Simulation summary

| crystal | case | theory | remark | 0 K thermochemical limit for the reaction [eV] |
|---|---|---|---|---|
| EI fragmentation Fe(CO)₂(NO)₂ + e⁻ → [NO]⁺ + Fe(CO)₂(NO) + 2e⁻ (gas phase) | - | B2GP-PLYP-D3(BJ)//ωB97X-D3(BJ) | not checked against measurements | 10.75 |
| the gas-phase dissociative ionization e⁻ + SiH2(OSiMe3) → SiH2 + OSiMe3⁺ (rearranged) + 2 e⁻ | - | r²SCAN-D4//ωB97X-D3(BJ) | not checked against measurements | 10.78 |
| gas-phase ion-pair formation e⁻ + SiH2(iPr) → SiH(iPr)⁺ + H⁻ + e⁻ | - | r²SCAN-D4//ωB97X-D3(BJ) | not checked against measurements | 10.02 |
| dissociative electron attachment to gas-phase TiCl₂(OH) yielding TiCl(OH)⁻ + Cl | - | r²SCAN-D4//ωB97X-D3(BJ) | not checked against measurements | 4.16 |
| the gas-phase dissociative electron attachment e⁻ + Mo(O)Me → MoO⁻ + CH3 | - | r²SCAN-D4//ωB97X-D3(BJ) | not checked against measurements; a ground state's spin is unsure | 1.81 |
| gas-phase electron-impact dissociative ionization SeO(OH) + e⁻ → O⁺ + Se(OH) + 2e⁻ | - | B2GP-PLYP-D3(BJ)//ωB97X-D3(BJ) | not checked against measurements | 17.72 |
| Ru⁻ formation via the gas-phase ion-pair process Ru(CO) + e → Ru⁻ + CO⁺ + e | - | r²SCAN-D4//ωB97X-D3(BJ) | not checked against measurements; an atom's spin-orbit lowering may be too small | 15.42 |
| the gas-phase dissociative ionization e⁻ + MoCl3(NH2) → MoCl2(NH2) + Cl⁺ + 2 e⁻ | - | PBE0-D3(BJ)//ωB97X-D3(BJ) | not checked against measurements | 16.35 |
| gas-phase dissociative electron attachment e⁻ + GeH2(OMe) → GeH2⁻ + OCH3 | - | PBE0-D3(BJ)//ωB97X-D3(BJ) | not checked against measurements | 1.41 |
| the gas-phase dissociative electron attachment e⁻ + InMe2(OH) → InMe(OH)⁻ + CH3 | - | r²SCAN-D4//ωB97X-D3(BJ) | not checked against measurements | 0.79 |
| the gas-phase dissociative electron attachment e⁻ + Al(dmae) → Al + dmae⁻ | dmae: 2-dimethylaminoethoxo | r²SCAN-D4//ωB97X-D3(BJ) | not checked against measurements | 3.40 |
| gas-phase electron-impact dissociative ionization MnS₂ + e⁻ → S⁺ + MnS + 2e⁻ | - | r²SCAN-D4//ωB97X-D3(BJ) | not checked against measurements | 13.48 |